DFT results

r²SCAN+rVV10//rev-vdW-DF2 gives the elementary step cyclo[C(CH<sub>2</sub>CH<sub>3</sub>)(SiH)CHCHCHCH]* → C5H4Et* + SiH* on δ-Ni<sub>2</sub>Si(100) (Ni termination, cell axes b < a < c) (remark: not checked against measurements) a surface reaction energy ΔE, each adsorbate in its own cell of -0.11 eV.
ωB97M-V with measured sublimation enthalpies predicts that the reaction Ru(CH2CHCH2)2(cod)(g) + 5/3 chd(g) → Ru(s) + 5/3 cyclo[CH2CH2CH2CH2CHCH](g) + 14/3 CH2CCH2(g) (chd: 1,3-cyclohexadiene, cod: 1,5-cyclooctadiene) (remark: this method missed its lab check) has a ΔH_298K for the reaction of 4.27 eV.
r²SCAN+rVV10 gives one NH3 molecule in amorphous hydrogenated silicon with 10 at.% hydrogen content (simulated as H<sub>12</sub>Si<sub>108</sub>) (at the diffusion bottleneck of one model cell, within a ring of 10 silicon atoms, centred 1.32 Å from the nearest atom of the undistorted glass, with a closest contact of 1.62 Å between H and H) (remark: not checked against measurements; a learned potential made the glass; for the intact gas, which may also react with the glass; a lower path may be missing) a permeation activation energy E<sub>P</sub> (maximum along the most favorable pathway through the glass, measured from the free gas) of 3.33 eV, an activation energy for diffusion, from the most stable site to the top of the easiest path through the glass of 4.60 eV and a zero-point energy (ZPE) correction to the energy barrier for permeation of 0.10 eV.
r²SCAN+rVV10//rev-vdW-DF2 predicts that the decomposition of surface-bound N2H4 to 2 surface-bound NH2 fragments on the Ir(211) facet (remark: the same calculation in rev-vdW-DF2 missed its lab check) has an E<sub>a</sub> from the adsorbed reactant of 0.28 eV and an apparent activation barrier, referenced to the gas-phase reactant of -2.06 eV.